Calculated properties

r2SCAN predicts that BiCoSe in Pmn21 has a stiffness coefficient c44 of 75.4 GPa, a stiffness coefficient c55 of 50.5 GPa and a stiffness coefficient c66 of 62.0 GPa. r2SCAN+U gives BaFe12O19 in P63/mmc a stiffness coefficient c11 of 318 GPa, a stiffness coefficient c12 of 146 GPa, a stiffness coefficient c13 of 112 GPa, a stiffness coefficient c33 of 271 GPa and a stiffness coefficient c44 of 72.5 GPa. r2SCAN+rVV10 predicts that orthorhombic AlZnSr3 in Cmcm, No. 63 has a stiffness coefficient c44 of 15.4 GPa, a stiffness coefficient c55 of 14.6 GPa and a stiffness coefficient c66 of 16.8 GPa. r2SCAN predicts that monoclinic Al2Au6Pd in C2/m, No. 12 has a stiffness coefficient c11 of 152 GPa, a stiffness coefficient c12 of 135 GPa, a stiffness coefficient c13 of 108 GPa, a stiffness coefficient c22 of 160 GPa, a stiffness coefficient c23 of 120 GPa and a stiffness coefficient c33 of 162 GPa. r2SCAN+rVV10 predicts that orthorhombic TaI2Cl2 in Immm, No. 71 has a stiffness coefficient c44 of 12.9 GPa, a stiffness coefficient c55 of 12.6 GPa and a stiffness coefficient c66 of 7.9 GPa. r2SCAN predicts that monoclinic TaYCa2N4 in P2/m, No. 10 has a stiffness coefficient c46 of 0.6 GPa. r2SCAN gives monoclinic Fe3Se4S2 in Pm, No. 6 a stiffness coefficient c11 of 294 GPa, a stiffness coefficient c12 of 60.1 GPa, a stiffness coefficient c13 of 47.9 GPa, a stiffness coefficient c22 of 263 GPa, a stiffness coefficient c23 of 66.4 GPa and a stiffness coefficient c33 of 287 GPa. r2SCAN gives tetragonal AlTaPd2 in P4/mmm, No. 123 a stiffness coefficient c11 of 286 GPa, a stiffness coefficient c12 of 138 GPa, a stiffness coefficient c13 of 171 GPa, a stiffness coefficient c33 of 259 GPa, a stiffness coefficient c44 of 119 GPa and a stiffness coefficient c66 of 63.0 GPa. r2SCAN predicts that orthorhombic Ni2Lu7Te2 in Imm2, No. 44 has a stiffness coefficient c11 of 119 GPa, a stiffness coefficient c12 of 48.9 GPa, a stiffness coefficient c13 of 47.0 GPa, a stiffness coefficient c22 of 124 GPa, a stiffness coefficient c23 of 47.9 GPa and a stiffness coefficient c33 of 95.3 GPa. r2SCAN gives monoclinic BaUO6PF in P21/c, No. 14 a stiffness coefficient c11 of 139 GPa, a stiffness coefficient c12 of 58.1 GPa, a stiffness coefficient c13 of 29.1 GPa, a stiffness coefficient c22 of 105 GPa, a stiffness coefficient c23 of 34.3 GPa and a stiffness coefficient c33 of 74.3 GPa. r2SCAN+rVV10 gives triclinic C22H27CoO6Ti in P1, No. 1 a stiffness coefficient c45 of 0.4 GPa, a stiffness coefficient c46 of 0.2 GPa and a stiffness coefficient c56 of -0.8 GPa. r2SCAN+rVV10 predicts that monoclinic SnC2O4 in C2/c, No. 15 has a stiffness coefficient c44 of 21.0 GPa, a stiffness coefficient c55 of 19.2 GPa, a stiffness coefficient c66 of 5.0 GPa, a stiffness coefficient c15 of 5.5 GPa, a stiffness coefficient c25 of 7.6 GPa and a stiffness coefficient c35 of 3.0 GPa. r2SCAN+U predicts that triclinic Co3O2F4 in P-1, No. 2 has a stiffness coefficient c45 of -6.3 GPa, a stiffness coefficient c46 of -7.6 GPa and a stiffness coefficient c56 of 23.6 GPa. r2SCAN gives tetragonal PdTiZr2 in P4/mmm, No. 123 a stiffness coefficient c11 of 149 GPa, a stiffness coefficient c12 of 89.6 GPa, a stiffness coefficient c13 of 105 GPa, a stiffness coefficient c33 of 156 GPa, a stiffness coefficient c44 of 46.1 GPa and a stiffness coefficient c66 of 51.9 GPa. r2SCAN predicts that tetragonal Rh4FeHfMg2 in P4/mmm, No. 123 has a stiffness coefficient c11 of 286 GPa, a stiffness coefficient c12 of 108 GPa, a stiffness coefficient c13 of 117 GPa, a stiffness coefficient c33 of 282 GPa, a stiffness coefficient c44 of 92.0 GPa and a stiffness coefficient c66 of 81.4 GPa. r2SCAN predicts that Zr6MoZn5 in Cmmm has a stiffness coefficient c44 of 64.3 GPa, a stiffness coefficient c55 of 62.2 GPa and a stiffness coefficient c66 of 25.8 GPa.